First-principles data

- Li$_{3}$CaMnN$_{3}$ (R$\bar{3}$), neutral vacant N site: r2SCAN change of the net moment by a vacancy 1 μB
- CaGeO3 perovskite (Pnma), neutral O vacancy: r2SCAN change of the net moment by a vacancy 0.00 μB
- Cs$_{2}$ZnSnTe$_{4}$ (I$\bar{4}$2m), neutral vacant Te site: r²SCAN+rVV10 change of the net moment by a vacancy 0.00 μB
- Ca$_{2}$PdIn$_{3}$ (Cm), neutral vacant Pd site: r2SCAN change of the net moment by a vacancy 0.00 μB
- Hf$_{2}$V$_{2}$C$_{3}$ (C2/m), neutral vacant C site: r2SCAN change of the net moment by a vacancy 0.00 μB
- monoclinic aluminum niobate, neutral vacant O site: HSE06 change of the net moment by a vacancy 0.00 μB
- C$_{2}$H$_{4}$B$_{2}$O$_{2}$ (C2/c), neutral vacant B site: r²SCAN+rVV10 change of the net moment by a vacancy 1 μB
- Nb$_{3}$WSe$_{8}$ (Cm), neutral vacant Se site: r²SCAN+rVV10 change of the net moment by a vacancy -0.51 μB
- SrAuIn (Pnma), neutral vacant Au site: r2SCAN change of the net moment by a vacancy 0.00 μB
- CuPtPSe$_{2}$ (Cmc2$_{1}$), neutral vacant Cu site: r2SCAN change of the net moment by a vacancy 0.00 μB
- Ca2Ir (Fm-3m), neutral Ir vacancy: r2SCAN change of the net moment by a vacancy 0.00 μB
- molybdenum diselenide (MoSe$_{2}$) (P6$_{3}$/mmc), neutral vacant Se site: HSE06+D3 change of the net moment by a vacancy 0.00 μB